Simulation summary

r2SCAN+rVV10 run on In32GeBi30Te (Cm) finished: formation energy from the elements = 0.0 eV atom⁻¹
r2SCAN+rVV10 run on TaSe3 (P2_1/m) finished: V/N = 21 Å³ per atom
r²SCAN run on LiTl11Pa4F32 (Amm2), (010) surface finished: surface energy = 0.2 J m⁻²
HSE06 run on Y3CuO6 (P-1) finished: theoretical energy band gap = 2.3 eV
r²SCAN run on ThMgAsN (R-3m) finished: V/N = 20 Å³ per atom
DD-r2SCANH with spin-orbit coupling run on Li8Ba3Sr3Si4N12 (P2) finished: energy by which the lowest direct gap exceeds the band gap with the DD-r2SCANH functional = 0.07 eV
r2SCAN+rVV10 run on BaSrMg4N4 (P-3m1) finished: D_calc = 4.23 g/cm³, energy above the convex hull of competing phases = 36 meV/atom, cohesive energy (E_coh) = 3.93 eV atom⁻¹
r²SCAN run on Mn2Ga2C (P6_3/mmc) finished: shear modulus G = 79 GPa, modulus of elasticity = 194 GPa